crystal, space group, functional, remark, result
PbCd4Se5, I-4, r2SCAN meta-GGA, doubtful, m_h* (harmonic average over directions) 1.012 m₀
Cu2SbNS8, "C2, no. 5", rVV10, -, m_h* (harmonic average over directions) 1.503 m₀; Voigt–Reuss–Hill shear modulus 7.55 GPa; polycrystalline Young's modulus (Hill) 20.29 GPa; VRH Poisson's ratio 0.344
HgCa2O3, "R-3m, no. 166", DFT (PBEsol), -, m_h* (harmonic average over directions) 1.078 m₀; Voigt–Reuss–Hill shear modulus 17.85 GPa; polycrystalline Young's modulus (Hill) 50.22 GPa; stiffness matrix element C11 128.3 GPa; stiffness matrix element C12 50.78 GPa
ZnCd2Sn2Te5, "R3m, no. 160", r2SCAN+D3(BJ)-ATM, -, m_h* (harmonic average over directions) 0.427 m₀
PbNa2I4, "Cmmm, no. 65", DFT (PBEsol), doubtful, m_h* (harmonic average over directions) 0.959 m₀
MgS2O6, "R3, no. 146", r2SCAN+D3(BJ), doubtful, m_h* (harmonic average over directions) 2.861 m₀
BeHgC4N4S4, "I-4, no. 82", DFT (PBEsol), -, m_h* (harmonic average over directions) 2.563 m₀; Voigt–Reuss–Hill shear modulus 4.18 GPa; polycrystalline Young's modulus (Hill) 10.42 GPa; stiffness matrix element C11 23.22 GPa; stiffness matrix element C12 2.43 GPa
Hg4Pb2Se3S3, "P1, no. 1", DFT-LDA, -, m_h* (harmonic average over directions) 0.903 m₀
CdPbSSe, "P6_3mc, no. 186", r2SCAN meta-GGA, -, m_h* (harmonic average over directions) 0.814 m₀
K2TeO3, P321, DFT (PBEsol), -, m_h* (harmonic average over directions) 2.781 m₀; Voigt–Reuss–Hill shear modulus 11.58 GPa; polycrystalline Young's modulus (Hill) 30.09 GPa; stiffness matrix element C11 50.19 GPa; stiffness matrix element C12 23.39 GPa
magnesium pyrovanadate, "C2/m, no. 12", r2SCAN meta-GGA, -, m_h* (harmonic average over directions) 2.088 m₀; Voigt–Reuss–Hill shear modulus 48.27 GPa; polycrystalline Young's modulus (Hill) 127.7 GPa; VRH Poisson's ratio 0.323; polycrystalline longitudinal sound velocity 7.479 km s⁻¹
Ca4PbTe5, I4/mmm, DFT (PBEsol), -, m_h* (harmonic average over directions) 0.162 m₀; Voigt–Reuss–Hill shear modulus 24.86 GPa; polycrystalline Young's modulus (Hill) 62.19 GPa; stiffness matrix element C11 73.95 GPa; stiffness matrix element C12 38.64 GPa
barium gallate, "I4_1/a, no. 88", r2SCAN meta-GGA, -, m_h* (harmonic average over directions) 1.051 m₀
Sc2CuLiTe4, "I-42m, no. 121", r2SCAN meta-GGA, -, m_h* (harmonic average over directions) 1.446 m₀
Cu2AgFrSe2, "C2/m, no. 12", TM, -, m_h* (harmonic average over directions) 0.552 m₀
PtBa2O4, "Pbam, no. 55", r2SCAN meta-GGA, -, m_h* (harmonic average over directions) 2.583 m₀
GeSbO2I, "I4mm, no. 107", revTPSS, -, m_h* (harmonic average over directions) 1.120 m₀
GaAlSSe2, "Cc, no. 9", r2SCAN meta-GGA, -, m_h* (harmonic average over directions) 0.505 m₀; highest Gamma-point phonon wavenumber of the calculated cell 482.6 cm⁻¹; mixing energy relative to Ga2SSe2 and Al2SSe2 in the I41md structure 2.879 meV per atom
Ga2AlPSb2, Imm2, DFT (PBEsol), doubtful: the gap is so narrow that the bands may be inverted, m_h* (harmonic average over directions) 0.079 m₀
Na2RbBN2, "I4/mmm, no. 139", TASK, doubtful, m_h* (harmonic average over directions) 3.227 m₀
FeKO3, "R3, no. 146", r2SCAN meta-GGA, doubtful, m_h* (harmonic average over directions) 4.240 m₀
ordered CaSe0.25Te0.75, "Cmmm, no. 65", DFT (PBEsol), -, m_h* (harmonic average over directions) 0.331 m₀; Voigt–Reuss–Hill shear modulus 27.34 GPa; polycrystalline Young's modulus (Hill) 67.65 GPa; VRH Poisson's ratio 0.237; polycrystalline longitudinal sound velocity 4.269 km s⁻¹
Al2SnI6, R3, r2SCAN+D3(BJ), -, m_h* (harmonic average over directions) 1.015 m₀; highest Gamma-point phonon wavenumber of the calculated cell 458.8 cm⁻¹
Ag2ScNaCl6, "R3, no. 146", DFT-LDA, doubtful, m_h* (harmonic average over directions) 2.311 m₀